PBEsol on HSE06 geometries predicts that a pair made of Y substituting for Hf and Ti substituting for Hf (Y_Hf–Ti_Hf) in HfSiO4 [I41/amd, No. 141] (charge 0, spin 1/2, about C1 symmetry, nucleus: Ti with 8 O at 1.96 to 2.57 Å, part of the defect, 2.18 Å from the atom with the most spin) (remark: transition-metal guests' couplings missed their lab check) has a ⁴⁷Ti Fermi contact term a_iso of 2.59 MHz and an axial component of the ⁴⁷Ti hyperfine tensor, (A∥ − a_iso)/2 of 0.12 MHz.
PBEsol on HSE06 geometries predicts that Tc substituting for Ti (Tc_Ti) in rutile TiO2 [P42/mnm, No. 136] (charge +2, spin 1/2, about C2 symmetry, nucleus: Ti with 6 O at 1.87 to 2.04 Å, 3.04 Å from the atom with the most spin, mean of 2 alike) (remark: hardly checked against measurements for such a metal) has a ⁴⁷Ti Fermi contact term a_iso of -11.9 MHz and an axial component of the ⁴⁷Ti hyperfine tensor, (A∥ − a_iso)/2 of -1.21 MHz.
HSE06 predicts that a pair made of Ti substituting for Hf and Lu substituting for Hf (Ti_Hf–Lu_Hf) in m-HfO2 (charge +1, spin 1, about C1 symmetry, nucleus: Ti with 7 O at 1.82 to 2.22 Å, part of the defect, 2.08 Å from the atom with the most spin) (remark: transition-metal guests' couplings missed their lab check; much of the isotropic part may be the PAW potential's error; the orbital term is left out, and may be large) has a ⁴⁷Ti Fermi contact term a_iso of 1.71 MHz.
r²SCAN on HSE06 geometries gives a pair made of Ti substituting for Ga and Li substituting for Ga (Ti_Ga–Li_Ga) in β-Ga2O3 (charge 0, spin 1/2, on the Ga site with 4 O at a mean 1.84 Å and the Ga site with 6 O at a mean 2.00 Å, about C1 symmetry, nucleus: Ti with 6 O at 1.75 to 2.21 Å, part of the defect, 4.52 Å from the atom with the most spin) (remark: transition-metal guests' couplings missed their lab check; in a test radical the isotropic part was over 25% off the all-electron value) a ⁴⁷Ti Fermi contact term a_iso of -0.16 MHz and an axial component of the ⁴⁷Ti hyperfine tensor, (A∥ − a_iso)/2 of -0.05 MHz.